Computed values

[DFT-PBEsol] Tc5Si3 (space group I4/mcm), (001) surface: specific surface energy = 2.41 J m-2
[DFT-r2SCAN] Ca5CdO6 (space group C2/m), (131) surface: specific surface energy = 0.78 J m-2
[DFT-r2SCAN] LiZnN (space group F-43m): calculated density = 4.98 g/cm^3, ΔE vs. competing phases = -96 meV per atom, atomisation energy per atom = 3.00 eV atom⁻¹; vs measured: density = 4.61 g/cm³ (antifluorite type)
[DFT-r2SCAN] indium tantalum oxide InTa₃O₉ (space group P2₁/m): bulk elastic modulus = 127 GPa
[DFT-r2SCAN] Sc₁₂Ni₆In intermetallic (space group Im3̄) (remark: the magnetic order is undecided): maximum local moment m_max = 0.07 μB, magnetization = 0.07 T, modulus of the electron spin polarization P(EF) = 21 %, energy of the lowest non-ferromagnetic order relative to the ferromagnetic state = 3 meV per magnetic atom
[DFT-r2SCAN] DyCu₄Al₈ intermetallic (space group I4/mmm), Hᵢ (remark: 4f moments left out): binding energy of an extra hydrogen atom to the host lattice = -0.71 eV, volume occupied by a single inserted H atom = 2.3 Å3, difference in total cell magnetic moment (with minus without one interstitial H atom) = 0.00 μB
[the study of a defect (r²SCAN, against HSE06's band edges)] monoclinic Dy2O3 (space group C2/m), interstitial Co: defect formation energy for a midgap Fermi level, minimized over the allowed atomic chemical potentials = 2.45 eV, ΔEf of the interstitial (EF at mid-gap, μ of the pure element) = 2.45 eV
[DFT-r2SCAN] CuO (space group P42/mmc): formation energy = -0.76 eV atom⁻¹; vs measured: CuO (C2/c): formation enthalpy = -156.1 kJ/mol (298 K)
[DFT-r2SCAN] Sr2CdO3 (space group Immm): calculated density = 5.93 g/cm^3, ΔE vs. competing phases = 22 meV per atom, atomisation energy per atom = 4.58 eV atom⁻¹
[DFT-r2SCAN] neodymium nickel phosphide Nd₂Ni₁₂P₇ (space group P6̄): bulk elastic modulus = 176 GPa
[DFT-HSE06] barium monoxide (space group F4̄3m): computed min. direct gap = 4.86 eV, bandgap calculated with spin–orbit coupling (SOC) = 3.51 eV; vs measured: BaO (NaCl type, Fm-3m): smallest direct gap = 3.98 eV (single crystal, 2 K, direct gap at X point); BaO (phase not stated): band gap = 3.98 eV (2 K, direct, at X)
[DFT-r2SCAN] beryllium vanadium oxide Be₁₅VO₁₆ (space group P1) (remark: the magnetic order is undecided): net magnetic moment μ = 0.09 μ_B/atom